{"formula": "ZnAgAu2", "sg": "No. 166", "case": "(11-20) face, 8.6 Å thin film", "xc": "r²SCAN+SOC", "remark": "doubtful", "N(E) within ~0.2 eV of E_F [states/eV per atom]": 0.263}
{"formula": "RuMoV", "sg": "No. 129", "case": "(001) face, 9.2 Å thin film", "xc": "DFT (PBEsol)", "N(E) within ~0.2 eV of E_F [states/eV per atom]": 0.792}
{"formula": "Ta2CSeTe", "sg": "No. 156", "case": "ultrathin sheet, layer number N = 1", "xc": "DFT (PBEsol)", "N(E) within ~0.2 eV of E_F [states/eV per atom]": 0.191}
{"formula": "TaTiMg", "sg": "No. 129", "case": "(110) face, 6.9 Å thin film", "xc": "HSEsol", "N(E) within ~0.2 eV of E_F [states/eV per atom]": 0.716}
{"formula": "AlCu2Ba", "case": "(11-20) thin film, ~13 Å thick, indexed on the ordered crystal's axes, outermost Ba replaced by Ca", "xc": "HSE06 hybrid DFT", "remark": "doubtful", "N(E) within ~0.2 eV of E_F [states/eV per atom]": 0.587}
{"formula": "ZnFe4Hf5", "sg": "No. 123", "case": "(101) face, 12.2 Å thin film", "xc": "r2SCAN meta-GGA", "N(E) within ~0.2 eV of E_F [states/eV per atom]": 0.626}
{"formula": "NbHfCN", "sg": "No. 156", "xc": "r2SCAN meta-GGA", "N(E) within ~0.2 eV of E_F [states/eV per atom]": 0.281}
{"formula": "AlGa3Co4", "sg": "No. 123", "case": "(110) face, 8.0 Å thin film", "xc": "HSE06 hybrid DFT", "N(E) within ~0.2 eV of E_F [states/eV per atom]": 0.342}
{"formula": "BiIn2Au3", "sg": "No. 63", "case": "(010) face, 11.5 Å thin film", "xc": "DFT (PBEsol)", "N(E) within ~0.2 eV of E_F [states/eV per atom]": 0.386}
{"formula": "InAgAu", "sg": "No. 107", "case": "(110) face, 7.6 Å thin film", "xc": "DFT (PBEsol)", "N(E) within ~0.2 eV of E_F [states/eV per atom]": 0.396}
{"formula": "CaPdZn2Ge", "sg": "Imm2", "case": "(100) surface, 8.3 Å film", "xc": "DFT (PBEsol)", "remark": "doubtful", "N(E) within ~0.2 eV of E_F [states/eV per atom]": 0.402}
{"formula": "Pt2Rh5", "sg": "No. 139", "case": "(100) face, 6.7 Å thin film", "xc": "r2SCAN meta-GGA", "N(E) within ~0.2 eV of E_F [states/eV per atom]": 1.678}